Simulation summary

compound; symmetry; system; method; remark; result
orthorhombic TaW₄Mo₃; Pmmm; -; PBEsol; -; density of states N(E) averaged over approximately E_F ± 0.4 eV 0.458 states/eV per atom
Cr3Rh4; C2/m; -; HISS; -; density of states N(E) averaged over approximately E_F ± 0.4 eV 0.691 states/eV per atom
Pt2Te3; C2/m; Bi substituting for Pt (next to 6 Te), 1 in 12; HSE06; -; density of states N(E) averaged over approximately E_F ± 0.4 eV 0.297 states/eV per atom
trigonal Ba₆NiCu; P3̄1c; -; PBEsol; -; density of states N(E) averaged over approximately E_F ± 0.4 eV 0.952 states/eV per atom
cubic Ti₂PdZn; F4̄3m; -; SOGGA; -; "density of states N(E) averaged over approximately E_F ± 0.4 eV 0.896 states/eV per atom; spin polarization near E_F 70.06 %; max. atomic spin moment m_s 1.014 μ_B"
D03 Fe₃Ge; -; point defect Pt_Fe (next to 8 Fe), 4.17% Pt doping; PBEsol; -; "density of states N(E) averaged over approximately E_F ± 0.4 eV 0.910 states/eV per atom; spin polarization near E_F -1.05 %; net μ_spin per cell 39.02 μ_B; max. atomic spin moment m_s 2.558 μ_B"
B2 YbIn; -; neutral point defect Xeᵢ, 32-atom host supercell; PBEsol; doubtful: the average over energy may be far from the value at the Fermi level itself, and can even change the other way; density of states N(E) averaged over approximately E_F ± 0.4 eV 4.470 states/eV per atom
rhombohedral Cu₂Ti₃CrS₈; R3̄m; point defect Sb_S (next to 1 Cu and 3 Ti), sublattice concentration 1/16; r²SCAN+rVV10; not the ground state; "density of states N(E) averaged over approximately E_F ± 0.4 eV 0.357 states/eV per atom; max. atomic spin moment m_s 2.861 μ_B"
tetragonal Co₂CuSi₂; P4/mbm; point defect Rh_Co, sublattice concentration 1/12; HSE06; -; density of states N(E) averaged over approximately E_F ± 0.4 eV 0.209 states/eV per atom
cubic SrNiO₃; -; neutral point defect V_Ni, 40-atom host supercell; r²SCAN; doubtful: the cells may be in different spin or electronic states, so their differences needn't come from the stated change; "density of states N(E) averaged over approximately E_F ± 0.4 eV 0.803 states/eV per atom; net μ_spin per cell 6.565 μ_B; max. atomic spin moment m_s 0.707 μ_B"
Ag2ZnIn; I4/mmm; Cu substituting for Ag, 1 in 16; HSE06; -; density of states N(E) averaged over approximately E_F ± 0.4 eV 0.237 states/eV per atom
Pt3Al; P4/mbm; -; vdW-DF3-opt2; -; density of states N(E) averaged over approximately E_F ± 0.4 eV 0.536 states/eV per atom
monoclinic LuPd₂Au₂; C2/m; -; HISS; -; density of states N(E) averaged over approximately E_F ± 0.4 eV 0.321 states/eV per atom
trigonal Mg₃NbCo₈; P3m1; neutral point defect V_Co (site 4 of 4), 36-atom host supercell; PBEsol; -; "density of states N(E) averaged over approximately E_F ± 0.4 eV 1.158 states/eV per atom; spin polarization near E_F -35.65 %; net μ_spin per cell 22.27 μ_B; max. atomic spin moment m_s 1.326 μ_B"
D022 NbAl₃; -; neutral point defect Nb_Al (site 2 of 2), 36-atom host supercell; optB86b-vdW; -; density of states N(E) averaged over approximately E_F ± 0.4 eV 0.295 states/eV per atom
orthorhombic Ti₅B₆; Cmmm; point defect Zr_Ti (site 3 of 3), sublattice concentration 1/20; PBEsol; -; density of states N(E) averaged over approximately E_F ± 0.4 eV 0.499 states/eV per atom